[HSE06+D3] Tl2S (P-3): magnetic moment = 0.0 μ_B/atom